monoclinic Ga$_{2}$O$_{3}$, complex of a Hf-for-Ga substitution and a Ca-for-Ga substitution (Hf$_{\mathrm{Ga}}$–Ca$_{\mathrm{Ga}}$), charge +1, spin 1/2, on the Ga site with 6 O at a mean 2.00 Å and the Ga site with 6 O at a mean 2.00 Å, about C1 symmetry, nucleus: O with 2 Ga at 1.91 to 2.07 Å and 1 Ca at 2.29 Å, with the most spin / DFT-HSE06 / ¹⁷O isotropic hyperfine coupling constant -55.1 MHz / ¹⁷O anisotropic hfi parameter (A∥ − a)/2 -125 MHz / ¹⁷O nuclear quadrupole coupling e²Qq/h -14.1 MHz / electric field gradient asymmetry parameter 0.59 / N↑ − N↓ in the atom's Voronoi cell 0.845 electrons / s-orbital spin population in the atom's PAW sphere 0.013 electrons
amorphous In-Ga-Zn oxide (In:Ga:Zn = 3:2:1), Zn atom (bonded to 4 O; 2.55 Å from the defect) at interstitial H (charge +1; as a hydroxyl; nearest metals In at 2.5 Å, Zn at 2.5 Å, Zn at 2.8 Å, In at 2.9 Å and In at 3.0 Å) / LAK on r2SCAN geometries (remark: such values missed their lab check; a learned potential made the glass) / C_Q (e²qQ/h) of ⁶⁷Zn 17.9 MHz
hafnon (HfSiO$_{4}$), complex of an Y-for-Hf substitution and a La-for-Hf substitution (Y$_{\mathrm{Hf}}$–La$_{\mathrm{Hf}}$), charge 0, spin 1, about C1 symmetry, nucleus: Si with 4 O at 1.60 to 1.62 Å, 6.25 Å from the atom with the most spin / DD-PBE0 on HSE06 geometries (remark: the defect's images may have set the spin's place; the isotropic part lacks core polarization) / ²⁹Si Fermi contact term 15.8 MHz / ²⁹Si dipolar hyperfine coupling T (A∥ = a$_{iso}$ + 2T) -0.17 MHz
bare Si(100)-p(2×2) with buckled dimers, reaction SiH(NMe2)3 → SiH(NMe2)2* + NMe2* (dissociative adsorption), cell area 1.18 nm² / r2SCAN+rVV10 (remark: not checked against measurements) / adsorption energy E$_{ads}$ of the reactant (negative = exothermic) -2.18 eV / ΔE from isolated reactants to the product in its lowest-energy configuration found -3.18 eV
Mg_2/TiC(100) (clean surface), most stable structure located, not reacted with the substrate / DFT-PBEsol (remark: the same calculation in r2SCAN+rVV10 missed its lab check) / E$_{b}$/n relative to isolated adatoms (positive = attractive) 0.36 eV / dissociation energy for loss of one atom as an isolated adatom 0.71 eV / formation energy per atom relative to the bulk metal 0.38 eV / binding energy per atom relative to free atoms (positive = bound) 1.33 eV
B1-phase ZnO with Na occupying 25% and Y occupying 25% of cation sites, zero stress, one Zn$_{24}$Na$_{12}$Y$_{12}$O$_{48}$ special quasirandom structure (SQS) / r2SCAN+rVV10 (remark: not checked against measurements) / a lattice parameter 4.525 Å
the reaction Ru(tmm)(CO)3(g) + 6 AlH3(N(CH3)3)(g) → RuAl6(s) + 6 N(CH3)3(g) + 4/3 CH3CHCH2(g) + 3 CO(g) + 8 H2(g), tmm: trimethylenemethane / ωB97M(2) with measured sublimation enthalpies and rev-vdW-DF2's formation energy of the solid (remark: the same calculation in ωB97M-V missed its lab check) / enthalpy of reaction at 298 K 0.09 eV
amorphous SiO2 with 4.1 OH per nm², reaction O-H* + O-SiMe(OMe)2* → (O)2SiMe(OMe)* + MeOH (later ligand exchange; following O-H* + SiMe(OMe)3 → O-SiMe(OMe)2* + MeOH; the grafted Si is bonded to one O of the surface), 1.45 nm² cell / HSE06-D3(BJ)//r2SCAN+rVV10 (remark: one patch of a glass that a learned potential made) / slab LUMO energy relative to vacuum after the reaction step (any gaseous product removed) -1.25 eV
periclase (MgO), complex of an O monovacancy and a Ti-for-Mg substitution (V$_{\mathrm{O}}$–Ti$_{\mathrm{Mg}}$), charge +1, spin 1/2, about C2v symmetry, nucleus: Mg with 5 O at 2.06 to 2.14 Å, 3.0 Å from the atom with the most spin, mean of 2 alike / DFT-HSE06 (remark: the isotropic part lacks core polarization) / A$_{iso}$(²⁵Mg) 1.65 MHz / axial component b of the ²⁵Mg hyperfine tensor (A$_{∥}$ = A$_{iso}$ + 2b) -0.21 MHz
reaction AlH3(N(CH3)3)* → AlH2(N(CH3)3)* + H* on Al/Ni-terminated NiAl(110) precovered with 3.0 (EtCp) per nm², supercell area of 1.64 nm² / harmonic transition-state theory on rev-vdW-DF2 (remark: this method missed its lab check on clean surfaces' barriers; may be too fast, as any rise to the separated fragments isn't counted) / 200 °C forward rate constant, log10(k/s⁻¹) 12.0 / 300 °C forward rate constant, log10(k/s⁻¹) 12.2 / 400 °C forward rate constant, log10(k/s⁻¹) 12.3
H$_{2}$* → 2 H* on N-precovered Ir(111) (5.8 N/nm²), supercell area of 1.03 nm² / harmonic transition-state theory on optB88-vdW//rev-vdW-DF2 (remark: the same calculation in rev-vdW-DF2 missed its lab check on clean surfaces' barriers; a stray imaginary mode, so a lower structure may lie near; the saddle is mainly another motion than the bond's breaking) / 200 °C forward rate constant, log10(k/s⁻¹) 11.1 / 300 °C forward rate constant, log10(k/s⁻¹) 11.1 / 400 °C forward rate constant, log10(k/s⁻¹) 11.2
atomic Cl adsorbed on Co/Si-terminated CoSi(100) precovered with 3.4 N(CH$_{3}$)$_{2}$ per nm², supercell area of 1.17 nm² / RPBE//rev-vdW-DF2 (remark: the same calculation in rev-vdW-DF2 missed its lab check on clean surfaces) / surface binding energy of the adsorbate, E$_{b}$ (negative if bound) -2.84 eV / shift in adsorption energy vs. the clean surface (positive if weaker) 0.17 eV